{"formula": "product complex of the gas-phase protolysis Rh(C2H4)2Cp + CH3CH2OH → Rh(CH3CH2O)(C2H4)2 + CpH", "case": "S = 0", "xc": "ωB97X-D3(BJ)", "r_H–C (bond formed during the reaction) [Å]": 1.10, "Mayer bond order for the hydrogen–carbon bond established in the course of the reaction": 0.93}
{"formula": "transition state of the gas-phase protolysis TiH(CH3)Cp2 + H2 → TiH2Cp2 + CH4", "case": "via the spin-singlet route", "xc": "ωB97X-D3(BJ)", "H-C distance (forming bond) [Å]": 1.52, "forming-bond H-C Mayer BO": 0.26}
{"formula": "reactant complex of the gas-phase protolysis MoCp2Cl2 + CH3OH → Mo(CH3O)CpCl2 + CpH", "case": "S = 0", "xc": "ωB97X-D3(BJ)", "r_H–C (bond formed during the reaction) [Å]": 2.93, "Mayer bond order for the hydrogen–carbon bond established in the course of the reaction": 0.00}
{"formula": "transition state of the gas-phase silylation Ir(cod)Cp + SiH4 → Ir(SiH3)(cod) + CpH", "case": "singlet path, step 2 of 2; cod: 1,5-cyclooctadiene", "xc": "ωB97X-D3(BJ)", "r_H–C (bond formed during the reaction) [Å]": 1.52, "Mayer bond order for the hydrogen–carbon bond established in the course of the reaction": 0.40}